Computed values

Calculations on gaseous AlCl2(NHMe) (name: dichloro(methylamido)aluminium) with ωB97X-D3(BJ) yield a zero point energy (ZPE) of 1.590 eV. Calculations on gaseous Se(OEt) (name: ethoxoselenium) with ωB97X-D3(BJ) yield a zero point energy (ZPE) of 1.927 eV. Calculations on gaseous CH2FCN⁻ (doublet, much stretched, anion of: fluoroacetonitrile) with ωB97X-D3(BJ) yield a zero point energy (ZPE) of 0.908 eV, an ω_min (harmonic) of 95 cm-1 and a highest harmonic vibrational frequency of 3338 cm-1. Calculations on gaseous BBr2 (name: boron dibromide) with ωB97X-D3(BJ) yield a zero point energy (ZPE) of 0.101 eV. Calculations on gaseous HfCp(OMe) (name: (cyclopentadienyl)(methoxo)hafnium) with ωB97X-D3(BJ) yield a zero point energy (ZPE) of 3.415 eV. With ωB97X-D3(BJ), we obtain for gaseous NbF4Cl⁻ (doublet, anion of: chlorotetrafluoroniobium) a zero point energy (ZPE) of 0.236 eV, an ω_min (harmonic) of 57 cm-1 and a highest harmonic vibrational frequency of 659 cm-1. With ωB97X-D3(BJ), we obtain for gaseous ZnMe(NCO) (name: (isocyanato)(methyl)zinc) a zero point energy (ZPE) of 1.331 eV and a highest harmonic vibrational frequency of 3151 cm-1. Calculations on gaseous TaMeCl3⁻ (triplet, anion of: trichloro(methyl)tantalum) with ωB97X-D3(BJ) (remark: a ground state's spin is unsure) yield a zero point energy (ZPE) of 1.009 eV, an ω_min (harmonic) of 21 cm-1 and a highest harmonic vibrational frequency of 3054 cm-1.